Crystal, Space group, System, Theory, Calculated energy band gap [eV]
manganese(II) molybdate, Cmmm, -, r²SCAN+U, 0.16
Zr2Br3Cl, Pm, -, HSE06, 0.59
MoSBr, F-43m, -, HSE06, 1.87
Sc3Bi2Na2F17, P-1, without spin polarization, r²SCAN+rVV10, 4.69
ScRbF4, P4/mbm, -, DD-r²SCANH with spin-orbit coupling, 12.21
InBa2SbO6, Fm-3m, -, HSE06, 2.62
BiAlPd2Hf2, I-42d, -, r2SCAN, 0.47
LaTiTaO6, P-31c, -, HSE06, 5.24
LiCs3S2, P2_1/m, -, DD-r²SCANH with spin-orbit coupling, 4.21
Au4La3, R-3, -, r2SCAN, 0.00
Pt4FeMn2Zr, I4/mmm, -, r2SCAN, 0.00
KNi2SbTe2, P63/mmc, -, r2SCAN, 0.00